Within LAK on r2SCAN geometries, a Ga atom (bonded to 4 O; 2.33 Å from the defect) at interstitial H (charge -1; as a hydroxyl; nearest metals Zn at 2.3 Å, Ga at 2.3 Å, In at 2.5 Å, Ga at 2.8 Å and In at 2.8 Å) in amorphous phase of InGaZnO4 (3 K/ps quench) (remark: such values missed their lab check; a learned potential made the glass; it may ionize in a larger cell; metals trap two of the electrons, and in HSE06 such forms are almost never as stable as charge +1; the sign means little, as η is near 1) is found to have a NQCC C_Q for Ga-71 of 11.5 MHz.